Calculated properties

Li2IrGa (space group F-43m, No. 216), crystal structure from r2SCAN by PBEsol + Boltzmann transport with a constant relaxation time (remark: the same calculation in r2SCAN missed its lab check on Hall coefficients for a constant mean free path; the mean Hall coefficient's sign depends on the scattering that is assumed) -> low-field ordinary Hall constant at 295 K (positive if hole-like) 0.189 ×10⁻¹⁰ m³/C
CHCCHCHC adsorbed on N-terminated ε-TaN(10-11) by RPBE//rev-vdW-DF2 (remark: the same calculation in rev-vdW-DF2 missed its lab check) -> formation energy referenced to gas-phase CH4 and H2 6.39 eV
ZrO2 in the tetragonal P42/nmc structure with In replacing 6.25% of the cations, charge-balanced by vacancies on 1.56% of the O sites, stress-free, Zr30In2O63 SQS supercell, one configuration by LDA (remark: not checked against measurements) -> mean electronic dielectric constant 5.55
dissociative electron attachment to gas-phase MoH(CO)2 yielding H⁻ and Mo(CO)2 by B2GP-PLYP-D3(BJ)//ωB97X-D3(BJ) (remark: not checked against measurements; a ground state's spin is unsure) -> thermochemical threshold at 0 K 2.22 eV
an isolated pair of neutral Y and Bi atoms, lowest electronic state found, relative to the separate atoms by scalar-relativistic PBE0 (remark: not checked against measurements) -> V(r = 0.8 Å) 747.2 eV, V(r = 0.9 Å) 463.7 eV, V(r = 1 Å) 297.5 eV
OH-terminated amorphous Al2O3 (7.2 OH nm⁻²), reaction O-H* + MoOF4 → O-MoOF3* + HF at a full inhibitor layer of (dimethylamino)trimethylsilane (bound by SiMe3(NMe2) + H* → SiC3H9* + C2H7N; 2.7 per nm²), less one molecule per cell,, A = 1.11 nm², P = 10 Pa by transition-state theory on rev-vdW-DF2//r2SCAN+rVV10 (remark: not checked against measurements; one patch of a glass that a learned potential made; the slab has a lower form; with estimated vibrations) -> Ea(from adsorbed state, 400 °C) in the Arrhenius rate law 0.66 eV, lg(k/s⁻¹) for the reaction starting from the adsorbed state, 400 °C 8.3, lg(k_rev/s⁻¹), T = 400 °C 3.3, Arrhenius desorption energy E_des of the gaseous product, T = 400 °C 0.83 eV, base-10 logarithm of the product desorption rate constant in s⁻¹ at 400 °C 8.0, log10 of the probability of reaction per gas-surface collision at 400 °C -0.5
missing O atom near the interface of amorphous Al2O3 with amorphous InGa3Zn2O8, with the Fermi level at the a-InGa3Zn2O8 VBM and O2 molecules as reference state, 4.0 Å into a-Al2O3 from interface 2, 3 aluminum neighbors by HSE (remark: one site in one model; not checked against measurements) -> formation energy (q = +1) 3.26 eV, formation energy (q = 0) 6.05 eV
a-GaZnO (Ga:Zn = 5:1), Ga atom (neighbours O at 1.85, 1.87 and 1.87 Å; H at 1.61 Å; nearest metal Ga at 2.79 Å; 1.61 Å from the defect) at an O vacancy holding one H (charge 0; as H on metal; the missing O was bonded to 2 Ga and 1 Zn; nearest metals Ga at 1.6 Å, Ga at 1.8 Å, Zn at 2.2 Å, Ga at 2.9 Å and Ga at 3.1 Å) by r²SCAN (remark: not checked against measurements; a learned potential made the glass; it may ionize in a larger cell; this method's Ga and In couplings were 30 to 70% too small in two measured radicals; the isotropic part lacks core polarization; this form is never the stable one in HSE06) -> isotropic hyperfine parameter for ⁶⁹Ga -175 MHz, smallest-magnitude ⁶⁹Ga A-tensor principal value -148 MHz, principal ⁶⁹Ga hyperfine coupling constant of intermediate magnitude -186 MHz, ⁶⁹Ga HFC tensor principal value of greatest magnitude -191 MHz
an interstitial O2 molecule in amorphous InGaZnO4 of low density (5.24 g/cm³), charge 0, as a triplet O2 molecule, with O bonded to no metal, and O bonded to no metal by r²SCAN (remark: a learned potential made the glass) -> distance between the two bonded oxygen atoms 1.207 Å, harmonic frequency of the defect's highest localized mode with the host clamped 1602 cm^-1, mean atoms-in-molecules (AIM) charge of that oxygen -0.02 e
Nb2O5 (amorphous), one He atom, min.-energy site, 1 cell, d(center–nearest atom) = 2.77 Å in pristine glass, min. contact d(He···O) = 2.80 Å by rev-vdW-DF2 on r2SCAN+rVV10 geometries (remark: not checked against measurements; a learned potential made the glass) -> E_sol (vs. free gas, < 0 if bound) -0.03 eV
amorphous mixed oxide of indium, gallium and zinc in the atomic proportions 3:1:2, In atom (bonded to 5 O; 2.41 Å from the defect) at an O vacancy (charge +2; the missing O was bonded to 1 In, 1 Ga and 2 Zn; nearest metals Ga at 1.9 Å, In at 2.4 Å, Zn at 2.4 Å, Zn at 2.9 Å and Zn at 3.0 Å) by HSE06 on r2SCAN geometries (remark: such values missed their lab check, which had only other elements; a learned potential made the glass; includes a lasting rearrangement of the glass) -> ¹¹⁵In nuclear quadrupole coupling constant (C_Q) -298 MHz
ion-pair production in the gas phase (e + SeCl(NCO) → Se(NCO)⁺ + Cl⁻ + e) by PBE0-D3(BJ)//ωB97X-D3(BJ) (remark: not checked against measurements) -> thermochemical threshold at 0 K 7.98 eV
SnO2:Ge (P42/mnm, 2.08% of Sn sites, [Ge] = 5.7×10²⁰ cm⁻³), neutral dopants arranged periodically, fixed undoped r2SCAN cell, without spin-orbit interaction by r²SCAN (remark: not checked against measurements) -> relative conduction band velocity at EF assuming one electron per dopant (doped over undoped, with the dopant-array band-folding correction) 1, unfolded conduction band (CB) weight at the Fermi level for an electron density equal to the dopant density 99 %, Ge character of the CB (at EF for 1 e⁻ per dopant) 1.4 %, replaced-atom character of the undoped conduction band at the energy corresponding to a filling of one electron per dopant 1.1 %
wurtzite GaN (space group P63mc, No. 186), Pt_i, ground-state configuration along the migration path by r²SCAN (remark: not checked against measurements) -> defect relaxation volume for q = 0 22.8 Å3
gas-phase dissociation Te(vinyl)⁻ → Te + C2H3⁻ by ωB97M-V//ωB97X-D3(BJ) (remark: not checked against measurements) -> energy change on dissociation at 0 K 3.84 eV
H adsorbed on clean Ni(100), coverage 8.3 nm⁻², reaction 1/2 H2(g) → H(surface), 0.96 nm^2 surface supercell by RPBE//r2SCAN+rVV10 (remark: r2SCAN+rVV10 missed its lab check; its electronic state is in doubt) -> mean reaction energy between zero coverage and this coverage -0.37 eV, incremental reaction energy, averaged from 4.2 per nm² up to this coverage -0.30 eV
Al2O3/In0.5Ga0.5As(001) stack (cation-terminated substrate), O atom (bonded to 3 Al at 1.78 to 1.91 Å; 2.8 Å from the defect's centre; 4.1 Å into the amorphous Al2O3 from the interface) at an O vacancy (charge +2; 5.8 Å into the amorphous Al2O3 from the interface) in a stack by HSE (remark: one small model of the interface; the alloy is an ordered stand-in; atoms move off their sites) -> ground-state intrinsic atomic orbital (IAO) charge on the oxygen atom -0.90 e
[MoO2(OH)2(H2O)](aq) + C7H6O3(aq) = [MoO2(C7H5O3)(OH)(H2O)](aq) + H2O, ligand, in any protonation state: salicylate by PBE0-D3(BJ)/SMD//B3LYP-D4 with 12 explicit outer waters (remark: not checked against measurements, and ωB97M-V/SMD's mean absolute error on binding constants is 1.8 log units) -> log K at 25 °C 4.4
(2×1)-reconstructed Si0.5Ge0.5(100) surface with each dimer atom terminated by one chlorine atom, etch step (*GeCl)(*Si)2SiCl + HCl(g) → (*Si)2SiCl2 + *GeHCl (HCl breaking the Si-Ge dimer bond), initial d(Si–Cl) = 2.05 Å, d(Si–Si) = 2.34 and 2.36 Å, d(Si–Ge) = 2.47 Å at the reacting Si, 2.47 Å bond cleaved, 1.22 nm² supercell by transition-state theory on HSE06-D3(BJ)//r2SCAN+rVV10 with a ωB97M-V cluster correction (remark: r2SCAN+rVV10 missed its lab check on barriers; one random arrangement of the alloy) -> base-10 logarithm of the reaction rate in s⁻¹ per unoccupied site, starting from the gaseous reactant at 1 Torr and 25 °C -25.8, base-10 logarithm of the reaction rate in s⁻¹ per unoccupied site, starting from the gaseous reactant at 1 Torr and 250 °C -13.4, base-10 logarithm of the reaction rate in s⁻¹ per unoccupied site, starting from the gaseous reactant at 1 Torr and 600 °C -6.7, log10 of the rate constant in s⁻¹ for passage from the adsorbed state through the TS at 25 °C -18.9
B2 RuAl, Mn_Al by GGA-PBEsol (remark: not checked against measurements) -> formation energy change ΔE_form for a -1.5% hydrostatic change in cell volume -25 meV, formation energy change ΔE_form for a +1.5% hydrostatic change in cell volume 25 meV, E_f(ε) − E_f(0) for biaxial strain ε = -2% in the (001) plane -37 meV, E_f(ε) − E_f(0) for biaxial strain ε = +2% in the (001) plane 37 meV, change in defect formation energy at -1% strain under uniaxial stress along [100] -6 meV, change in defect formation energy at +1% strain under uniaxial stress along [100] 6 meV
gas-phase electron-impact dissociative ionization e + WOS → WO⁺ + S + 2e by r2SCAN-D4//ωB97X-D3(BJ) (remark: not checked against measurements; a ground state's spin is unsure) -> thermochemical threshold at 0 K 12.99 eV
α-Ga2O3 (space group R-3c, No. 167), Ta_Ga, q = +2, without phonon-carrier scattering, orientational average by PBEsol (partly with r2SCAN force constants) + T-matrix and Boltzmann transport (remark: the same calculation in r2SCAN missed its lab check on dopants that give free carriers; the defect's scattering is probably a little low) -> defect concentration for a 10% reduction in lattice thermal conductivity at 300 K 3.9e+19 cm⁻³, defect concentration for a 50% reduction in lattice thermal conductivity at 300 K 7.6e+20 cm⁻³
Mo(100) slab with a single Si-for-Mo substitution at 3.0 Å depth by BEEF-vdW on rescaled rev-vdW-DF2 geometries (remark: the same calculation in rev-vdW-DF2 missed its lab check on pure metals) -> Si_Mo defect formation energy with chemical potentials from solid Si and solid Mo -0.59 eV, E_segr from a like site at 4.6 Å depth to this site (negative if exothermic) -0.50 eV
the reaction 5 NiAl(s) + Ni(PF3)4(g) → 4 AlF3(s) + 3 Ni2P(s) + AlP(s) by optB88-vdW//rev-vdW-DF2 (remark: this method missed its lab check, putting depositions too far uphill) -> electronic contribution to the reaction energy -20.08 eV, ΔrG at 200 °C, pi = 1 bar for every gas -18.40 eV, ΔrG at 300 °C, pi = 1 bar for every gas -18.05 eV, ΔrG at 400 °C, pi = 1 bar for every gas -17.71 eV